DFT results

Q: What does PBEsol ΔSCF on r2SCAN+rVV10 geometries give for a C atom (in a molecule with no bond to the surface; bonded to 2 H and 2 C; one of 2 alike) of intact adsorbed BuOH on hydroxylated α-Al2O3(0001), with 15.3 bridging OH per nm² (coverage 0.73 per nm²) (remark: not checked against measurements)?
A: The core-level C 1s binding-energy shift (relative to C bonded to 2 H and 2 C in gaseous BuOH, a mean over 2 such atoms) is -0.94 eV.

Task: estimate the HSE06 ΔSCF on r2SCAN+rVV10 geometries result for a C atom (in a molecule with no bond to the surface; bonded to O and Co; one of 6 alike) of intact adsorbed dicobalt hexacarbonyl tert-butylacetylene on amorphous SiO2 with 4.1 Si-CH3 per nm² (coverage 0.69 per nm²) (remark: not checked against measurements; one small patch, and a learned potential made the glass; less sure, as electrons probably drifted into a level that the hole pulls down).
Answer: core-level C 1s binding-energy shift (relative to C bonded to O and Co in gaseous CCTBA, a mean over 6 such atoms) -0.91 eV